Calculated properties

## MoPt3Co2 in P-6m2
HLE17 results
total magnetic moment per atom: 0.67 Bohr magnetons per atom

## BaK2GeSSe3 in P1, on the lattice of BaAg2GeSSe3
HSE06 results
calculated E_g: 2.50 eV